Rb2Cd2OSe2 in C2/m, neutral v_{Cd}, 28-atom host supercell, chemical potentials taken from the elemental phases by r²SCAN+rVV10 (remark: doubtful: it includes the strain energy of another functional's geometry) => ΔE_f 3.91 eV
Sn2GeSi in P-3m1 by DFT-r2SCAN => E_form 0.21 eV per atom
HfGe3O8 in P2 by DFT-r2SCAN => density 7.345 g cm⁻³, mean nearest-neighbour distance 1.875 Å, unit-cell parameter a 4.521 Å, unit-cell parameter b 5.362 Å, cell parameter along the c axis 4.895 Å, cell angle beta (conventional cell) 92.57 deg
Zr-Au-Al compound ZrAu2Al2 in P4/nmm, (100) surface, d_slab = 8.1 Å by HISS (remark: doubtful: it includes the strain energy of another functional's geometry) => E_surf 1.59 J m⁻²
Ta2Ru5As in Pbam by DFT-PBEsol => E_form -0.38 eV per atom
Ta5Ti3C8 in C222, W substituting for Ti (site 2 of 2), 1 in 6 by r²SCAN+D3(BJ)-ATM+SOC => D(E) averaged from about 0.4 eV below to about 0.4 eV above E_F 0.301 states/eV per atom
Ti2Mn2NiRuAl2 in P-4m2 by optPBE-vdW => calculated E_g 0.00 eV
Sc-Co-Ga compound Sc3Co2Ga in P4/mmm, neutral Sc_{Ga}, 24-atom host supercell, chemical potentials taken from the elemental phases by DFT-PBEsol => ΔE_f 1.99 eV
magnesium mercury telluride MgHgTe2 in Pmn21 by DFT-PBEsol (remark: without LO-TO splitting) => highest phonon wavenumber at q = 0 (without LO–TO splitting) 261 cm-1
Ru-Ni-Cu-Al compound Ru2NiCuAl4 in I4mm, (100) surface, d_slab = 6.0 Å by SevenNet-0 (machine-learned potential) => E_surf 1.54 J m⁻²
NbB3 in C2/c by DFT-r2SCAN => D(E) averaged from about 0.4 eV below to about 0.4 eV above E_F 0.234 states/eV per atom
barium gallium silicide Ba3Ga4Si2 in C2/m, neutral v_{Ga} (next to 1 Ga and 2 Si), cell size N_atoms = 27 by DFT-r2SCAN => average nearest-neighbor outward relaxation at the defect site 0.099 Å, maximum displacement of a host atom from its unrelaxed position 0.274 Å
Sc4BBrCl4(010) slab in C2/m, d_slab = 5.3 Å by DFT-HSE06 => WF 2.47 eV
lead iron hafnium oxide PbFe2HfO6 in Amm2, neutral O_{i}, cell size N_atoms = 30 by BEEF-vdW (remark: not the ground state) => net spin magnetization integrated over the cell 30 μB, maximum atom-resolved spin moment 3.922 μB
cadmium nickel fluoride CdNiF4, thin film exposing the (010) face, film thickness ca. 10 Å, Miller indices {110} in the underlying tetragonal lattice, H substitution at the outermost F positions by HSEsol => maximum atom-resolved spin moment 1.788 μB
AgIn2PSe2 in I-4m2 by DFT-r2SCAN => E_form -0.47 eV per atom
ZnHg3Ge2Te8 in C2 by MS0 (remark: doubtful: the gap is so narrow that the bands may be inverted) => m_e* 0.05 m_e
CdO in P63/mmc, (10-10) surface, 10.0 Å film by DFT-r2SCAN => E_surf 0.87 J m⁻² [observed: CdO (Fm-3m): mean surface energy = 0.5 J/m² (rough surface enthalpy from heat of dissolution of powder, heat of solution calorimetry)]
BNbO4(110) slab in F-43m, d_slab = 5.4 Å by DFT-HSE06 => mean nearest-neighbour distance 1.512 Å, film thickness measured between the outermost atomic centers 4.633 Å, minimum distance between any two atoms 1.271 Å
Mg-Ni compound MgNi2 in Fd-3m, Co_{Ni}, substitution level 1/16 by DFT-PBEsol (remark: doubtful) => net spin magnetization integrated over the cell 2.005 μB
Ba-Mg-Ag-Zn compound BaMg2Ag4Zn in R-3m, (11-20) surface, d_slab = 9.2 Å by DFT-PBEsol => WF 3.49 eV
rubidium potassium arsenide RbK5As2 in P3m1, (11-20) surface, d_slab = 5.8 Å by DFT-HSE06 (remark: doubtful: it includes the strain energy of another functional's geometry) => E_surf 0.16 J m⁻²
Nb-Mo compound Nb2Mo3 in R-3m, (11-20) surface, d_slab = 9.0 Å by DFT-PBEsol => E_surf 2.87 J m⁻²
Pt-Cu compound Pt3Cu4 in R3, neutral B_{i}, cell size N_atoms = 28 by DFT-r2SCAN => D(E) averaged from about 0.4 eV below to about 0.4 eV above E_F 0.488 states/eV per atom
SrBiAsO5 in P-1, neutral v_{As}, cell size N_atoms = 32 by r²SCAN+D3(BJ) => net spin magnetization integrated over the cell 1 μB, maximum atom-resolved spin moment 0.320 μB
Ir-Co-Ag compound IrCo2Ag in R-3m by DFT-PBEsol => softest optical mode frequency at q = 0 (negative if unstable) 40.62 cm-1
Nb-Ga-Sn compound Nb5GaSn2 in C2/c, neutral v_{Sn}, cell size N_atoms = 32 by DFT-PBEsol => average nearest-neighbor outward relaxation at the defect site -0.123 Å, maximum displacement of a host atom from its unrelaxed position 0.277 Å
Pb2HgS2I2(010) slab in C2/m, d_slab = 11.1 Å by DFT-PBEsol => EA 3.64 eV
Ti4NiGaN2 in P-6m2, (11-20) surface, 5.9 Å film by PET-OMat-S (machine-learned potential) => E_surf 2.00 J m⁻²
Sr-Rh-Pt compound Sr4RhPt in C2/c, (001) surface, d_slab = 5.6 Å by WC (remark: doubtful: it includes the strain energy of another functional's geometry) => E_surf 0.59 J m⁻²
V-Al compound V2Al3 in C2/m, neutral Va_{V}, V-rich case, periodic cell with 30 atoms by DFT-HSE06 (remark: doubtful: it includes the strain energy of another functional's geometry) => ΔE_f 2.47 eV
Ba-La-Rh compound Ba2LaRh in P4/nmm, (101) surface, d_slab = 12.0 Å by SOGGA (remark: doubtful: it includes the strain energy of another functional's geometry) => E_surf 0.60 J m⁻²